Simulation summary

| compound | symmetry | case | method | number of unpaired spins in charge state +2 | number of unpaired spins in charge state +1 | number of unpaired spins in charge state -2 | number of unpaired spins in charge state -3 | number of unpaired spins in charge state -4 |
|---|---|---|---|---|---|---|---|---|
| IrRhTi2As2 | Pm | Ti vacancy, Wyckoff position 1a (0, 0, 0) | r2SCAN with HSE06 band edges | 0.00 | 1 | 2 | 1 | 0.00 |